DFT-r2SCAN gives Al3As6Ga2In3P2 in Cm an electron effective mass of 0.10 electron masses.
DFT (LDA) gives AsNiSc2(010) surface in Amm2 (9.1 Å thick film) (remark: doubtful: it includes the strain energy of another functional's geometry) a surface energy of 1.8 J/m².
DFT-PBEsol predicts that the (100) surface of YAgSe2 in P-421m (16.6 Å film) has an electron affinity of 4.7 eV.
DFT-PBEsol gives Cl4Sr(100) surface in P-1 (15.3 Å thick film) an ionization energy of 7.3 eV.
DFT-HSE06 predicts that Mg3Rh4V(10-10) surface in R-3m (5.0 Å thick film) has a work function of 3.9 eV.
DFT-r2SCAN predicts that a neutral interstitial H atom in O6UV2 in P-31m (27-atom cell, μi = μi(pure element)) (remark: doubtful: it includes the strain energy of another functional's geometry) has a formation energy of -1.1 eV.
PET-OMat-S (machine-learned potential) gives BiCsSTe in R3m a lowest optical phonon at the zone centre (negative if imaginary) of 38.37 cm⁻¹.
DFT-r2SCAN gives AsCdSbSn(010) surface in Cc (4.5 Å thick film) a mean distance to the nearest neighbour of 2.609 Å, a distance between the film's outermost nuclei of 2.989 Å and a shortest distance between two atoms of 2.535 Å.